First-principles data

Task: estimate the transition-state theory on HSE06-D3(BJ)//r2SCAN+rVV10 with a CCSD(T) cluster correction result for the etch step (*O)3SiCl + HF(g) + H2O(g) → (*O)3SiF + HCl(g) + H2O(g) (HF replacing Cl, with H2O as the proton's relay) on low-cristobalite SiO₂(101) carrying 4.9 single silanol (≡Si–OH) sites per nm² (1.63 nm² supercell) (remark: r2SCAN+rVV10 missed its lab check on barriers).
Answer: common logarithm of the rate coefficient in s⁻¹ for crossing the barrier from the adsorbed state at 25 °C -9.3, common logarithm of the rate coefficient in s⁻¹ for crossing the barrier from the adsorbed state at 250 °C -0.1 and common logarithm of the rate coefficient in s⁻¹ for crossing the barrier from the adsorbed state at 600 °C 4.8

Q: What does transition-state theory on HSE06-D3(BJ)//r2SCAN+rVV10 give for the reaction N-H* + BEt3 → N-BEt2* + C2H6 (first ligand exchange) on β-Si₃N₄(0001) functionalized with 6.0 NH₂ and 6.0 NH per square nanometer (1.50 nm² surface cell) (remark: r2SCAN+rVV10 missed its lab check on barriers)?
A: The common logarithm of the rate coefficient in s⁻¹ for reaction from the adsorbed state at T = 100 °C is -6.5, the common logarithm of the rate coefficient in s⁻¹ for reaction from the adsorbed state at T = 200 °C is -2.3, the common logarithm of the rate coefficient in s⁻¹ for reaction from the adsorbed state at T = 300 °C is 0.4 and the common logarithm of the rate coefficient in s⁻¹ for reaction from the adsorbed state at T = 400 °C is 2.4.